At the TASK on r2SCAN geometries level, wurtzite CdS (P63mc) with Ga on 2.78% of the Cd sites (5.5×10²⁰ cm⁻³) (periodic array of neutral dopants, at the undoped r2SCAN+rVV10 lattice, no spin-orbit coupling) (remark: not checked against measurements) shows a Fermi energy above the conduction band edge for jellium doping of the pure host to the same electron density of 0.830 eV.
At the harmonic transition-state theory on rev-vdW-DF2 level, the reaction Ru(C2H4)Cp(CO)2* → RuCp(CO)2* + C2H4* on Ru(0001) (remark: this method missed its lab check on barriers; the path may rise further; only an estimate, as no saddle converged) shows a log10(k_rev/s⁻¹) at 300 °C, per site at unit coverages of 7.0.
According to r2SCAN on r2SCAN+rVV10 geometries, intact adsorbed CHF3 on bare (0001) β-Si3N4 (coverage 0.67 per nm²) (remark: the surface is metastable, as it has a lower form; at best metastable, as a reacted form is lower) has a change in the vacuum energy level from the adsorbate-free to the adsorbate-covered surface of -0.41 eV.
At the HSE06 level, a nitrogen-on-oxygen substitution next to a copper-on-zinc substitution in B4 ZnO (charge +3, spin 1/2, about Cs symmetry, nucleus: N with 1 O at 1.25 Å and 1 Cu at 1.88 Å, part of the defect and with the most spin) (remark: may be spin-contaminated) shows a ¹⁴N HFC principal value Aii (lowest in magnitude) of 22.9 MHz, a nitrogen-14 hyperfine interaction tensor eigenvalue with the middle absolute value of -47.2 MHz, a ¹⁴N HFC tensor principal value of greatest magnitude of 74.8 MHz and a part of the ¹⁴N hyperfine constant a_iso due to core-electron spin polarization of -59.8 MHz.
According to r2SCAN, a zinc-on-gallium substitution next to a silicon-on-gallium substitution in monoclinic Ga2O3 (charge +1, at a 4-fold site of Ga, C1 symmetry, local vibrational mode: the highest of 4, mainly a stretch of O-Si) has a mode kinetic energy fraction on O at 1.62 Å from the defect's Si of 0.56 and a KE(defect Si)/KE(mode) of 0.39.
According to HSE06 on r2SCAN geometries, Si3Ge (P-4m2) with Cd on 2.08% of the Si sites (7.5×10²⁰ cm⁻³) (ordered alloy, periodic array of neutral dopants, site beside 2 Si and 2 Ge, at the undoped r2SCAN lattice, site symmetry mm2, no spin-orbit coupling) (remark: not checked against measurements; another form is close in energy, and other methods may prefer it) has an energy of the conduction-band valley at fractional position 0.33 along the Γ→Z line relative to the conduction-band minimum, undoped host of 0.179 eV and a Δ energy of the conduction valley 0.33 of the way from Γ to Z above the CBM, doped vs. undoped of 0.013 eV.
According to LAK on r2SCAN geometries, a Zn atom (bonded to 4 O; 3.87 Å from the defect) at interstitial H (charge -1; as a hydroxyl; nearest metals Zn at 2.6 Å, Zn at 2.7 Å, In at 2.7 Å, Ga at 3.0 Å and Zn at 3.2 Å) in amorphous In-Ga-Zn oxide (In:Ga:Zn = 2:1:2) (remark: such values missed their lab check; a learned potential made the glass; it may ionize in a larger cell; metals trap two of the electrons, and in HSE06 such forms are almost never as stable as charge +1; includes a lasting rearrangement of the glass) has a C_Q(⁶⁷Zn) of -21.0 MHz.
At the r2SCAN on HSE06 geometries level, a tantalum-on-hafnium substitution next to a magnesium-on-hafnium substitution in monoclinic HfO2 (P21/c, monoclinic) (charge -2, spin 1/2, about C1 symmetry, nucleus: O with 3 Hf at 2.11 to 2.26 Å and 1 Ta at 2.21 Å, 2.21 Å from the atom with the most spin) shows a Voronoi atomic spin population ρ of 0.042 electrons.
According to r2SCAN on r2SCAN+rVV10 geometries, a freestanding rutile-type TiO2 (P42/mnm) nanosheet with (110) faces and a thickness of 4 cation layers (2×1 cell, with 1 × (3 O replaced by 2 N) on each face per 38 Å² cell) (remark: not checked against measurements; these methods wrongly put other TiO2 phases below rutile) has an energy with respect to rutile-structured (P42/mnm) bulk and isolated gas-phase NH3 and H2O at 0 K of 789.7 meV per cation.
At the r2SCAN with semicore states level, an O atom (bonded to 3 Ga at 1.81 to 2.10 Å) in amorphous GaZnO_x (Ga/Zn = 5/1) (defect-free, quenched sample 3) (remark: such values missed their lab check; a learned potential made the glass) shows a ¹⁷O quadrupolar coupling constant C_Q of 5.13 MHz.
According to r2SCAN+rVV10, the etch step (*Si)2(*SiH)SnH + H2O2(g) → (*Si)(*SiH)SnH(OH) + *Si(OH) (H2O2 breaking the Sn-Si back bond; Sn in place of the reacting Si atom) on Si(100)-(2×1):H with one H per dimer atom (1.18 nm² cell) has a new Sn-O bond length in the product of 2.31 Å and a new Si-O bond length in the product of 1.71 Å.
According to ωB97X-D3(BJ), the gas-phase ligand exchange GeH2Cl2 + AlH3 → GeH3Cl + AlH2Cl has a Ge–Cl bond distance (reacting bond, first reactant) of 2.14 Å, a Mayer bond order (MBO) of the reactive Ge–Cl bond in the first reactant of 1.05, a Ge Hirshfeld charge (first reactant) of 0.38 e, an Al–H interatomic distance for the bond undergoing reaction in the second reactant of 1.59 Å, a Mayer's bond order for the reacting aluminum-hydrogen bond in the second-listed reactant of 0.95 and a charge on the aluminum centre in the second reactant by Hirshfeld partitioning of 0.49 e.
At the r2SCAN level, N_{i} migration in theta-Al2O3 (path: the lowest for long-range travel along one line, charge -3) (remark: a rival form or path lies close; it may have changed its form; not checked against measurements) shows a migration barrier Em (ε_biaxial = -2%, (001) plane) of 1.409 eV.
At the r2SCAN+rVV10//rev-vdW-DF2 level, the decomposition of SiH3Cl* to SiH2Cl* + H* over silicon-terminated tetragonal MoSi2(112) with preadsorbed molybdenum (19.4 atoms/nm²) (1.24 nm² cell) (remark: the same calculation in rev-vdW-DF2 missed its lab check on clean surfaces' barriers; an adsorbed state may be short-lived; it may split as it lands; the path may rise further; only an estimate, as no saddle converged) shows an ETS − EIS, with the adsorbed reactant as initial state of 0.24 eV.
At the r2SCAN with HSE06 band edges level, Au on Li's site in ferroelectric LiTaO3 (R3c) shows an E_ZPL (electron capture, initial charge +2) of 3.10 eV, an E_rel (e⁻ capture at q = +2) of 1.22 eV, an average phonon energy for electron capture in charge state +2 of 57 meV, a classical nonradiative multiphonon (NMP) barrier for electron capture in charge state +2 of 0.73 eV and an emission FWHM at room temperature for electron capture in charge state +2 of 0.69 eV.
According to r2SCAN, a missing oxygen atom next to an aluminum-on-magnesium substitution in MgO (Fm-3m, cubic) (charge +1) (remark: such values missed their lab check, which had only other elements; the frozen core may make Mg's shifts 10 to 20% too large) has a ΔEB(Mg 2p) relative to the perfect crystal (initial state, mean of 4 atoms 2.4 Å from the defect centre) of 0.41 eV, an initial-state ΔBE(Mg 2p) vs. defect-free crystal (single atom at r = 3.2 Å from defect center) of 0.37 eV and a ΔEB(Mg 2p) relative to the perfect crystal (initial state, mean of 3 atoms 4.4 Å from the defect centre) of 0.46 eV.